Simulation summary

At the DFT-r2SCAN level, Al2NiCo (space group #123) shows a magnetic moment of 0.18 μB per atom.
According to PET-OMat-S (machine-learned potential), NiCoNbSi2 (space group #119) has a shear modulus (Hill average) of 88.54 GPa, a Young's modulus (Hill average) of 230.3 GPa, an elastic constant C11 of 280.6 GPa, an elastic constant C12 of 147.0 GPa, an elastic constant C13 of 143.5 GPa and an elastic constant C33 of 306.4 GPa.
At the DFT-HSE06 level, a sheet of GeS shows an electron affinity of 3.11 eV.
According to PBE+D3(BJ), In2TeSe (space group R3m) has a formation energy of -0.36 eV per atom.
According to MACE-MPA-0 (machine-learned potential), HgSnSeTe (space group #25) (-2% uniaxial strain along [001]) has an energy relative to the unstrained cell of 0.581 meV/atom and a uniaxial stress, positive in tension of -0.303 GPa.
At the DFT-r2SCAN level, SrN2 (space group #139) shows a density of states within about 0.2 eV of the Fermi level of 0.502 states/eV per atom and a mean Fermi velocity of 5.216 10⁵ m/s.
At the DFT-PBEsol level, Cr2MgO4 (space group #141) (+2% biaxial strain in the (001) plane) shows an electron effective mass of 0.93 electron masses.
At the DFT-r2SCAN level, ordered Mg0.5Cd0.5Te (space group #156) (+0.75% biaxial strain in the (0001) plane) shows an electron effective mass of 0.15 electron masses.
According to DFT-PBE, GaFe3Mn3Si (space group #160) (+1.5% uniaxial strain along [0001]) (remark: doubtful) has a density of states within about 0.2 eV of the Fermi level of 0.569 states/eV per atom, a spin polarisation near the Fermi level of 70.96 %, a largest spin moment on one atom of 2.503 μB, an energy relative to the unstrained cell of 2.532 meV/atom and a uniaxial stress, positive in tension of 4.734 GPa.
At the DFT-PBE level, Mg2Cd3SeTe4 (space group Cm) (+1.5% uniaxial strain along [010]) shows a longest distance from Cd to its first shell of neighbours of 2.874 Å and a mean transverse strain of -0.511 %.
According to PBE+U, KCr3F10 (space group Fdd2) has a largest spin moment on one atom of 2.900 μB.
At the SCAN level, ordered Hf0.5Zr0.5Se2 (space group #65) shows a formation energy of -1.36 eV per atom.
At the DFT-PBEsol level, TiLi2O3 (space group #71) (+1.12% shear strain between [001] and [100]) shows a mean distance to the nearest neighbour of 1.971 Å, a shortest distance from O to its first shell of neighbours of 1.962 Å and a longest distance from O to its first shell of neighbours of 2.192 Å.
At the DFT-PBEsol level, Ta3CB2 (space group #38) shows a formation energy of -0.37 eV per atom.
According to DFT (LDA), PbSiS2F2 (space group #31) has an electron effective mass of 1.90 electron masses.
At the GFN1-xTB (tight binding) level, ordered GaP0.6As0.2Sb0.2 (space group #8) shows a bulk modulus of 63 GPa.
At the SevenNet-l3i5 (machine-learned potential) level, Nb4BPO2 (space group #164) shows a bulk modulus of 239 GPa.
According to DFT-PBE, Zn5CdS6 (space group #8) has a lattice constant a of 20.35 Å, a lattice constant b of 3.892 Å, a lattice constant c of 6.395 Å, a density of 4.141 g/cm³, a mean distance to the nearest neighbour of 2.370 Å and a β of the conventional cell of 90.07 °.
At the GLLB-SC level, AlB7N8 (space group #8) shows an electron effective mass of 1.64 electron masses.
At the DFT-PBE level, Mg4CGe (space group #123) shows a theoretical band gap of 0.00 eV.
According to DFT-PBEsol, CdSbGaS4 (space group #82) has an electron effective mass of 0.50 electron masses.
According to DFT-PBEsol, GaIn2As3 (space group #119) has a bulk modulus of 59 GPa.
According to HSE06@PBE, Sr2HfZrN4 (space group C2/m) (+4.5% uniaxial strain along [100], other dimensions held) has a theoretical smallest direct gap of 1.552 eV.
At the DFT-PBEsol level, SnZnO3 (space group #155) (at 7.5 GPa) shows an electron effective mass of 0.20 electron masses.